Simulation summary

NbMo₂ (Cmme, orthorhombic) / PBEsol / DOS near E_F (about ±0.2 eV): 0.584 states/eV per atom / polycrystalline shear modulus in the Voigt-Reuss-Hill approximation: 98.70 GPa / isotropic Young's modulus in the Voigt–Reuss–Hill (VRH) scheme: 260.9 GPa / directionally averaged bare plasma frequency: 7.164 eV / bulk resistivity × MFP, directional mean: 7.492 10⁻¹⁶ Ω m² / Poisson's ratio (Voigt–Reuss–Hill average): 0.322
Ta2GaC MAX phase (P63/mmc), -1.2% uniaxial strain along [1-100] / LDA / DOS near E_F (about ±0.2 eV): 0.384 states/eV per atom
Ti₂PtPdGa₂ (P6̄m2, hexagonal), at 12 GPa / N12 / DOS near E_F (about ±0.2 eV): 0.614 states/eV per atom
MgSc₂Pd₃ (P4/mmm, tetragonal) / MS-PBEl (remark: doubtful) / DOS near E_F (about ±0.2 eV): 0.469 states/eV per atom
nickel disilicide (Fm3̄m, cubic), +2% uniaxial strain along [110] / optB88-vdW / DOS near E_F (about ±0.2 eV): 0.311 states/eV per atom / ⟨v_F⟩: 6.969 10⁵ m/s / energy difference ΔE with respect to the unstrained lattice: 1.772 meV atom⁻¹ / uniaxial stress (tension positive): 2.178 GPa
Au₂B (Pnnm, orthorhombic) / PBEsol / DOS near E_F (about ±0.2 eV): 0.325 states/eV per atom
BeAu₂ (I4/mmm, tetragonal) / r2SCAN / DOS near E_F (about ±0.2 eV): 0.239 states/eV per atom / ⟨v_F⟩: 11.70 10⁵ m/s / directionally averaged bare plasma frequency: 8.636 eV / in-plane Drude plasma frequency: 8.550 eV / Drude ħω_p (c-axis component): 8.806 eV / bulk resistivity × MFP, directional mean: 8.740 10⁻¹⁶ Ω m²
Pt₃TeSSe₄ (P3m1, trigonal), +2% biaxial strain in the (0001) plane / r2SCAN+rVV10 / DOS near E_F (about ±0.2 eV): 0.299 states/eV per atom